Calculated properties

compound; system; method; remark; result
reaction Al(Me-amd)(CH3)2* → Al(Me-amd)(CH3)* + CH3* on Ru(10-11); Me-amd: N,N'-dimethylacetamidinate; RPBE//rev-vdW-DF2; this method puts whole depositions too far uphill; reaction energy (each species adsorbed separately) -0.97 eV
CH₃* → CH₂* + H* on the Si-terminated Mo₃Si(110) surface; -; r2SCAN+rVV10//rev-vdW-DF2; not checked against measurements; reaction energy (each species adsorbed separately) 0.65 eV
breaking of the N–O bond of surface-bound NO, giving N* and O*, on Mo(110) predosed to 10.7 O per nm²; 1.12 nm² of surface per periodic cell; optB88-vdW//rev-vdW-DF2; "not checked against measurements; the layer rearranges into a higher form than its reference, and a lower one may exist; the layer has a lower arrangement that the search missed"; reaction energy (each species adsorbed separately) -3.14 eV
Ge(100)-(2×1), with one OH and one H on each dimer, and every OH on the same side of the row; etch step (*Ge)2(*GeH)Ge(OH) + HCl(g) → (*Ge)2(*GeH)GeCl + H2O(g) (HCl replacing OH), at the Ge that starts bonded to O at 1.80, Ge at 2.44, Ge at 2.45 and Ge at 2.52 Å, whose 1.80 Å bond breaks, 1.28 nm² cell; HSE06-D3(BJ)//r2SCAN+rVV10 with a ωB97M-V cluster correction; not checked against measurements; "reaction energy (from the separated reactants to the separated products) -0.62 eV; reaction energy (from the separated reactants to the adsorbed products, before desorption) -1.21 eV; desorption energy of the gaseous product 0.58 eV"
bare TiN(100); "reaction [C4H9S]* + MoOF4 → F* + [C4H9S]MoOF3* at a full inhibitor layer of butanethiol (bound by BuSH → C4H9S* + ½ H2; 5.6 per nm²), less one molecule per cell,, 1.78 nm² cell"; optB88-vdW//r2SCAN+rVV10; "not checked against measurements; in the adsorbed product the ligand only bridges to the surface; the reference layer relaxed to a lower form"; reaction energy (from the separated reactants to the adsorbed products) -1.69 eV
IrH(PF₃)₄* → IrH(PF₃)₃* + PF₃* on Al/Ir-terminated IrAl(110); -; r2SCAN+rVV10//rev-vdW-DF2; this method puts whole depositions too far uphill; reaction energy (each species adsorbed separately) -3.79 eV
decomposition of adsorbed Si₃H₈ to adsorbed SiH₃SiH₂SiH₂ and adsorbed H on silicon-terminated TiSi(210) (indexed with b < c < a); -; optB88-vdW//rev-vdW-DF2; "not checked against measurements; an adsorbate has partly split"; reaction energy (each species adsorbed separately) -0.22 eV
surface reaction CH₂(a) → CH(a) + H(a) on the Si termination of hexagonal MoSi₂(101̄1); -; rev-vdW-DF2; not checked against measurements; reaction energy (each species adsorbed separately) 0.15 eV
Re(0001) with 1.0 Cl/nm² on the terrace; etch step *ReCl3 + *Cl → ReCl4(g) (the Re is an adatom, and takes Cl from the terrace), simulation cell with a 1.05 nm² cross-section parallel to the surface; rev-vdW-DF2//r2SCAN+rVV10; "not checked against measurements; the open-shell product is less sure"; "reaction energy (to the separated products) 5.71 eV; desorption energy of the gaseous product 5.18 eV"
phosphorus-doped oxide (PSG) with 1 P per 8 Si (Si₃₂P₄O₇₄ cell); reaction P=O + HF → P(F)-OH of one molecule with one P=O bond, 3-bond average, typical sites; r2SCAN+rVV10; "this method missed its lab check on reaction energies; the glass is a bond-switching model"; reaction energy (from the free gas and the empty glass, negative if favourable) -0.03 eV
CH₃OH* → CH₃O* + H* on the Al-terminated Al₃Ti(110) surface; -; rev-vdW-DF2; not checked against measurements; reaction energy (each species adsorbed separately) -0.90 eV
the reaction SiF4* → SiF3* + F* on Si-terminated TaSi2(10-12); -; RPBE//rev-vdW-DF2; not checked against measurements; reaction energy (each species adsorbed separately) -0.08 eV